DFT results

a-SiO$_{2}$ surface with OH coverage of 4.1 nm⁻², etch step (*O)SiF3 + HF(g) + iPrOH(g) → *OH + CH3(CH(CH3)(OH))(g) + SiF4(g) (HF breaking the last Si-O back bond, with iPrOH as the proton's relay; once the site has reacted with 2 HF), Si site with initial Si-F bond lengths of 1.56, 1.57 and 1.57 Å and Si-O of 1.60 Å, cleavage of the 1.60 Å bond, 1.45 nm² surface cell / HSE06-D3(BJ)//r²SCAN+rVV10 (remark: r2SCAN+rVV10 missed its lab check on barriers; one patch of a glass that a learned potential made; one site of one small amorphous model; the products lie above the transition state; the saddle covers only part of the step; the surface is metastable, as it has a lower form) / ΔE‡ relative to the adsorbed reactants: 0.37 eV / ΔE‡ measured from the separated reactants: -0.92 eV / overall energy barrier (largest increase from any state to a subsequent one, including desorption): 1.15 eV